Computed values

Calculations on Ta on the Ti site at the (131) twin boundary in C54 TiSi₂ (one solute atom per 0.73 nm², with a the shortest axis and c the longest) with PBEsol (remark: not checked against measurements) yield a solute-induced change in the work of separation per solute atom in the Rice-Wang model, solute staying where cleavage leaves it (negative = embrittling) of 0.62 eV.